{"formula": "Li3Zr3TiNi4In3Pb", "sg": "Cm, #8", "case": "compare: mixture", "xc": "BEEF-vdW", "BEEF-vdW formation energy [eV atom⁻¹]": -0.324, "σ(ΔE_f) over the BEEF-vdW ensemble [eV atom⁻¹]": 0.085, "ensemble spread of the energy of decomposition into competing phases [meV per atom]": 36, "proportion of ensemble members predicting it to be more stable than the competing-phase mixture [%]": 2}
{"formula": "CaTb3Sc4Te8", "sg": "R-3m, #166", "case": "compare: mixture", "xc": "BEEF-vdW", "BEEF-vdW formation energy [eV atom⁻¹]": -1.190, "σ(ΔE_f) over the BEEF-vdW ensemble [eV atom⁻¹]": 0.178, "ensemble spread of the energy of decomposition into competing phases [meV per atom]": 21, "proportion of ensemble members predicting it to be more stable than the competing-phase mixture [%]": 0.00}
{"formula": "Ca2Pd6Al", "sg": "Fm-3m", "case": "compare: mixture", "xc": "BEEF-vdW", "BEEF-vdW formation energy [eV atom⁻¹]": -0.712, "σ(ΔE_f) over the BEEF-vdW ensemble [eV atom⁻¹]": 0.132, "ensemble spread of the energy of decomposition into competing phases [meV per atom]": 60, "proportion of ensemble members predicting it to be more stable than the competing-phase mixture [%]": 36}
{"formula": "LiHf3N4", "sg": "Pm-3m, #221", "case": "compare: mixture", "xc": "BEEF-vdW", "BEEF-vdW formation energy [eV atom⁻¹]": -1.508, "σ(ΔE_f) over the BEEF-vdW ensemble [eV atom⁻¹]": 0.230, "ensemble spread of the energy of decomposition into competing phases [meV per atom]": 4, "proportion of ensemble members predicting it to be more stable than the competing-phase mixture [%]": 0.00}
{"formula": "YRh4B4", "sg": "P4_2/nmc, #137", "case": "compare: mixture", "xc": "BEEF-vdW", "BEEF-vdW formation energy [eV atom⁻¹]": -0.567, "σ(ΔE_f) over the BEEF-vdW ensemble [eV atom⁻¹]": 0.087, "ensemble spread of the energy of decomposition into competing phases [meV per atom]": 35, "proportion of ensemble members predicting it to be more stable than the competing-phase mixture [%]": 44}